compound; case; theory; remark; eigenvalue of A(²⁹Si) closest to zero [MHz]; intermediate-magnitude principal value of the ²⁹Si hyperfine tensor [MHz]; largest-magnitude principal component of A(²⁹Si) [MHz]
c-elemental silicon; V(Si)-O(i) pair, charge -1, spin 1/2, about C2v symmetry, nucleus: Si with 3 Si at 2.33 to 2.38 Å, with the most spin, mean of 2 alike; HSE06; the isotropic part lacks core polarization; -373; -376; -458